Computed values

Within hybrid DFT (HSE06), an O vacancy near the interface of SiO2 on the polar faces of 4H-SiC (3.1 Å into the amorphous SiO2 from interface 1, the Si face, (0001), of 4H-SiC against SiO2, total charge 0, reaction: Si-Si + NH3 → Si-NH2 + H-Si) (remark: one path at one site in one model; the bonds that change differ from those named; an end point may not be fully relaxed; the reactants have a lower arrangement; not checked against measurements) is found to have a forward reaction barrier of 1.10 eV.

Within DFT (r2SCAN), an Ti atom dissolved interstitially in amorphous LaAlO3 (charge q = +4, E_F − E_VBM = E_g/2, mean of the per-cell minimum-energy sites) (remark: not checked against measurements; a learned potential made the glass) is found to have a solution energy relative to bulk Ti of -3.45 eV and an incorporation energy relative to an isolated Ti atom of -8.10 eV.

Within r2SCAN molecular dynamics, one impact of a neutral 75 eV Ar atom on clean (0001)-oriented ruthenium surface (incident perpendicular to a 0 K slab, targeted 0.1 Å from the middle of the widest opening between the top atoms, undeflected path passing 1.46 Å from one top Ru atom and 1.58 Å from another, depths positive below and negative above the uppermost host atom) (remark: one trajectory, not a mean) is found to have a projectile–nearest-atom separation at 0.7 fs of 4.14 Å, a projectile–nearest-atom separation at 4.1 fs of 3.54 Å, a projectile–nearest-atom separation at 7.5 fs of 2.96 Å, a projectile–nearest-atom separation at 10.9 fs of 2.42 Å, a projectile–nearest-atom separation at 14.4 fs of 1.94 Å and a projectile–nearest-atom separation at 18.2 fs of 1.62 Å.

Within RPBE on r2SCAN geometries, Ag migration by the vacancy mechanism in RhAl [Pm-3m] (on Rh's site, paired with a vacancy of Rh) (remark: not checked against measurements) is found to have an impurity–vacancy binding energy (positive if attractive) of 0.15 eV.

Mn_Hf in HfO4Zr [Pc] (polar orthorhombic phase, Hf and Zr in alternate (001) planes, charge -2, spin 5/2, about C1 symmetry, nucleus: O with 2 Zr at 2.11 to 2.19 Å, 1 Mn at 2.17 Å and 1 Hf at 2.18 Å, 2.17 Å from the atom with the most spin) was studied in r2SCAN on HSE06 geometries, where its nuclear quadrupole coupling constant of ¹⁷O equals -1.04 MHz and its spin density integrated over the atom's Voronoi cell equals 0.042 electrons.

Within ωB97M-V/C-PCM//B3LYP-D4 with no outer waters and a literature proton hydration energy, the aqueous equilibrium [In(C4H4O6)(H2O)4]⁺ + H2O ⇌ [In(C4H4O6)(OH)(H2O)4] + H⁺ (ligand, in any protonation state: L-tartrate) (remark: the same calculation in ωB97M-V/SMD missed its lab check) is found to have a dissociation constant (pKa, 25 °C) of -3.4.

Within ωB97M-V//ωB97X-D3(BJ), the gas-phase formation of TaClF4 and SiF(CH3)3 from TaF5 and SiCl(CH3)3 via ligand exchange is found to have an Eckart tunneling correction factor for the highest transition state at 100 °C of 1, an Eckart tunneling correction factor for the highest transition state at 200 °C of 1, an Eckart tunneling correction factor for the highest transition state at 300 °C of 1 and an Eckart tunneling correction factor for the highest transition state at 400 °C of 1.

H_i in CoSi2 [Fm-3m] (other low-energy H position, 2 Si + 2 Co coordination, distance to nearest ideal Si site 1.33 Å) was studied in r2SCAN+rVV10 on rescaled r2SCAN geometries (remark: not checked against measurements), where its ΔE without ZPE vs. the lowest-energy r2SCAN site (H next to 1 Co) equals 0.18 eV.

Within hybrid DFT (HSE06), B on Si's site near the interface of pseudomorphic Si0.75Ge0.25 on Si(001) (2.0 Å into the Si from interface 1, at a site bonded to 4 Si, Fermi level at the VBM of Si0.75Ge0.25, against α-rhombohedral B and Si) (remark: one site in one model; not checked against measurements) is found to have a formation energy (q = -1) of 1.01 eV.

Within RPBE on rescaled r2SCAN geometries, the V_C–N complex in AlCTi2 [P6_3/mmc] (N adjacent to 6 Ti) (remark: not checked against measurements) is found to have an E_b of interstitial N to the vacancy (no ZPE, E_b > 0 for attraction) of 3.71 eV and a zero-point-corrected vacancy binding energy E_bind of interstitial N (ZPE from r2SCAN, positive when binding is favorable) of 3.71 eV.

Within HSE06 ΔSCF, an O atom (bonded to 2 Si at 1.63 to 1.64 Å with an angle of 136°; 5.8 Å from the defect's centre; 1.5 Å into the amorphous SiO2 from the SiO2/HfO2 interface nearest the channel's lower face) at interstitial H (charge +1; 0.2 Å into the amorphous SiO2 from the SiO2/HfO2 interface nearest the channel's lower face) in a stack of HfO2/SiO2 on Si(110) (remark: atoms' shifts narrowly missed their lab check; one small model of the interface) is found to have a ΔE_B(O 1s) relative to the same atom in the defect-free system of 0.11 eV.

A free-standing wire, 0.79 nm across and running along [10-10], of Al3Ir [P6_3/mmc] (24-atom Al18Ir6 repeat unit) was studied in RPBE on rescaled r2SCAN geometries, where its DOS at E_F equals 0.477 states/(eV atom).

Within r2SCAN+rVV10, Ni_2 on fully CH3-terminated Si(111) (one CH3 on each top Si atom) (most favorable lying-down configuration) (remark: an atom lies within the surface; the lowest form lies wholly beneath the top layer; the flat form isn't level) is found to have a closest Ni···Ni contact within the cluster of 2.77 Å, a distance to the nearest surface Si atom of 2.27 Å, an overall charge state of the cluster from Bader charge analysis of -0.41 e, a Hirshfeld net spin population N↑ − N↓ of the cluster of 0.0 μB and a cluster adhesion energy referenced to the unrelaxed gas-phase cluster in its supported shape (positive means bound) of 6.76 eV.

The reaction Ga-O-H* + SiH(NMe2)3 → Ga-O-SiH(NMe2)2* + HNMe2 (next cycle's ligand exchange; following O-H* + GaMe3 → O-GaMe2* + CH4 and then O-GaMe2* + H2O → O-GaMe(OH)* + CH4 and then O-GaMe(OH)* + H2O → O-Ga(OH)2* + CH4; the grafted Ga is bonded to one O and one OH of the surface) on α-cristobalite SiO2(101) with a single-silanol surface concentration of 4.9 × 10¹⁴ cm⁻² (simulation cell of area 1.63 nm²) was studied in rev-vdW-DF2//r2SCAN+rVV10 (remark: not checked against measurements; includes a rearrangement of the surface; the starting surface has a lower form), where its binding energy of the reactant to the surface (negative if bound) equals -1.21 eV.

Within r2SCAN on HSE06 geometries, the (Ge_Ga–Ca_Ga) defect complex in beta-Ga2O3 [C2/m] (charge +1, spin 1/2, on the Ga site with 4 O at a mean 1.84 Å and the Ga site with 6 O at a mean 2.00 Å, about C1 symmetry, nucleus: Ca with 6 O at 2.18 to 2.31 Å, part of the defect, 2.31 Å from the atom with the most spin) (remark: the isotropic part lacks core polarization) is found to have a ⁴³Ca Fermi contact coupling of 2.53 MHz and an anisotropic ⁴³Ca hyperfine constant b (A∥ = a + 2b) of -0.25 MHz.

Na_C in cubic diamond (C) (total magnetic moment 2 μB for q = -1 and 1 μB for q = -2) was studied in hybrid DFT (HSE06) (remark: the spin is unsure), where its trap level E_t − E_v (-/2-) equals 4.06 eV and its trap depth E_c − E_t (-/2-) equals 1.23 eV.

Within rev-vdW-DF2, an ordered monolayer of the sulfonic acid C8H18O3S (R-SO3H → RSO3* + ½ H2, R = octyl) on unmodified NiAl (110) surface (packing density 3.46 molecules/nm², 2 per supercell) (remark: this kind of calculation missed its lab check; such changes were mostly too negative) is found to have an overlayer-induced change in work function ΔW of -0.76 eV.

Within HSE06 on r2SCAN geometries, a Ga atom (bonded to 4 O at 1.80 to 1.95 Å) in a-In–Ga–Zn–O with cation ratio In:Ga:Zn = 1:2:1 (non-defective cell, melt-quench realization 7) (remark: such values missed their lab check; a learned potential made the glass) is found to have a quadrupole interaction constant C_Q of the ⁷¹Ga nucleus of -21.2 MHz.

The (C_O–C_O) defect complex in ferroelectric orthorhombic HfO2 (charge -1, spin 1/2, on the O site with 4 Hf at a mean 2.18 Å and the O site with 4 Hf at a mean 2.18 Å, about C1 symmetry, nucleus: Hf with 6 O at 2.04 to 2.26 Å and 1 C at 2.45 Å, 3.55 Å from the atom with the most spin, mean of 2 alike) was studied in hybrid DFT (HSE06) (remark: hardly checked against measurements for such a metal; the electron may be partly the host's own; the orbital term is left out, and may be large; the isotropic part lacks core polarization), where its isotropic hyperfine coupling constant of ¹⁷⁷Hf equals 85.4 MHz and its axial part (A∥ − A_iso)/2 of the ¹⁷⁷Hf hyperfine tensor equals 5.80 MHz.

An O atom (bonded to 4 In; 3.74 Å from the defect) at interstitial H (charge +1; as a hydroxyl; nearest metals In at 2.5 Å, Zn at 2.6 Å, In at 2.6 Å, Zn at 2.7 Å and Zn at 2.8 Å) in a-In–Ga–Zn–O with cation ratio In:Ga:Zn = 2:1:3 was studied in DFT (r2SCAN) (remark: not checked against measurements; a learned potential made the glass; without the cell's charged background, about 0.2 eV higher per unit of positive charge; with the core hole its sign may differ), where its initial-state oxygen 1s core-electron binding energy minus its mean value in the film without defects equals 0.29 eV and its initial-state O 1s core-level binding energy shift relative to the same atom in the defect-free structure equals 0.06 eV.

Within HSE06 on r2SCAN geometries, an In atom (bonded to 5 O at 2.04 to 2.25 Å) in amorphous InGaO_x (In/Ga = 1/1) (non-defective cell, melt-quench realization 8) (remark: such values missed their lab check, which had only other elements; a learned potential made the glass) is found to have a C_Q(¹¹⁵In) of 390 MHz.

Within DFT (PBEsol), N on O's site next to a vacancy of O in ZrSiO4 [I41/amd] (in the lowest form on its migration path) (remark: a rival form or path lies close; not checked against measurements) is found to have a lowest diagonal component of the elastic dipole tensor in its principal axes, for charge state -1 and a Fermi level at the valence band edge (positive if it swells the crystal) of -3.5 eV, an intermediate principal value of the elastic dipole tensor (positive = expansive) for charge state -1, Fermi level at the VBM of -0.1 eV and a largest principal elastic dipole component, q = -1, Fermi level referenced to and set at the VBM (positive sign for lattice dilation) of 0.4 eV.

Within r2SCAN+rVV10, a C atom (in C6H16HfN2; bonded to 3 H and N; one of 2 alike) of the adsorbed product of the step O-H* + O-Hf(NEtMe)3* → (O)2Hf(NEtMe)2* + HNEtMe (earlier: Hf(NEtMe)4 binds at O-H and loses NEtMe as HNEtMe) on am-InGaZnO4 with a surface OH concentration of 6.9 per nm² (surface coverage 0.86 nm⁻²) (remark: one small patch, and a learned potential made the glass; the surface is metastable, as it has a lower form; the product may have lower forms) is found to have a distance from C to its nearest bonded H neighbour of 1.09 Å, a length of the longest carbon–hydrogen bond of 1.10 Å, a length of the C–N bond of 1.45 Å and a height above the topmost non-hydrogen atom of the adsorbate-free surface of 3.1 Å.

a rearranged form of bare monoclinic ZrO2(001), after replacing 5.6 O per nm² by S (cell area 1.07 nm²) was studied in r2SCAN+rVV10 (remark: a rebuilt layer, which a real surface needn't reach; from a provisional projection), where its bond-averaged S-Zr ICOHP for added S atoms with Zr coordination number 2 equals -4.67 eV and its mean BO(S–Zr) by ICOBI, added S bonded to 2 Zr equals 0.94.

The (V_Ga–Be_Ga) defect complex in wurtzite GaN [P6_3mc] (μ_tot(q = +1) = 1 μB, μ_tot(q = 0) = 0 μB, q = 0 in a metastable atomic configuration) was studied in HISS (remark: the same atoms are lower as another defect; this method missed its lab check), where its trap level E_t − E_v (+/0) equals 2.19 eV and its trap depth E_c − E_t (+/0) equals 1.87 eV.

Within rev-vdW-DF2 on r2SCAN+rVV10 geometries, the reaction Si-H + HBr → Si-Br + H2 of one molecule with one Si-H bond in a-Si:H with 10 at.% H (H12Si108 model) (low-product site with a 1.5 Å Si–H bond, target Si bound to 1 H and 3 Si, leaving H bound to 1 Si) (remark: not checked against measurements; a learned potential made the glass; some cells of the glass have a lower form) is found to have an initial-state energy (molecule next to the bond) referenced to the free gas and the bare glass of 0.22 eV.

Within hybrid DFT (HSE06), Re on In's site in InAl3As4 [P-43m] (an ordered alloy) (remark: a charge may not be stable) is found to have an upper limit of the stable charge-state range of 2 e.

the formation of MoP(PF3)2* and PF3* from MoP(PF3)3* on the Mo/N-terminated (001) facet of β-phase Mo2N was studied in rev-vdW-DF2 (remark: this method puts whole depositions too far uphill), where its Δ_rE for separately adsorbed species equals 0.25 eV.

aqueous Si-N scission of Si(NHSiH3)2(NH2)-NH2 (SiN cluster model) by 2 HF (extra explicit H2O: 3, etchant: 1 mol/L, preassociated, mechanism: associative) was studied in ωB97M-V/C-PCM//B3LYP-D4 (remark: this method missed its lab check; ωB97M-V's Si-N barriers are far below those from measured etch rates), where its Gibbs free energy barrier at 25 °C (largest rise from the reactants or any preceding minimum) equals 37.9 kJ mol⁻¹ and its base-10 logarithm of the per-bond Eyring rate in s⁻¹ at 25 °C and a pre-associated etchant concentration of 1 mol L⁻¹ equals 6.2.

Within hybrid DFT (HSE06), the (C_N–Be_B) defect complex in hexagonal BN (at the measured lattice, charge 0, spin 1, about C2v symmetry, nucleus: N with 3 B at 1.44 to 1.46 Å, 2.4 Å from the atom with the most spin, mean of 2 alike) (remark: the ground state is unsure) is found to have a ¹⁴N A-tensor eigenvalue of smallest magnitude of 4.66 MHz, a ¹⁴N principal hyperfine coupling constant (middle by magnitude) of 7.37 MHz, a largest-magnitude principal value of the ¹⁴N hyperfine tensor of 9.06 MHz and a core contribution to A_iso(¹⁴N) of -2.06 MHz.

Within DFT (PBEsol), random vacancies on the Si sublattice of Ni2Si [Pnma] (defect site fraction 12.0/100 overall, 36% on Si sites, spin-polarized with FM initial guess) (remark: the lattice partly rebuilt itself on relaxing; not fully relaxed) is found to have a crystallographic density D_x of 7.75 g cm⁻³ and a volume change relative to the perfect crystal with the same number of lattice sites (uncertainty at least 0.5 percentage points) of -8.7 %.

Within transition-state theory on PBEsol with r2SCAN+rVV10's prefactor, an adsorbed Sn monomer at a type-B step (triangular microfacet) on Au(111) (remark: the same calculation in r2SCAN+rVV10 missed its lab check on barriers) is found to have a per-path rate constant for adatom hopping on the terrace at 25 °C of 2.8e+10 s⁻¹ and a per-path rate constant for adatom hopping on the terrace at 100 °C of 6.5e+10 s⁻¹.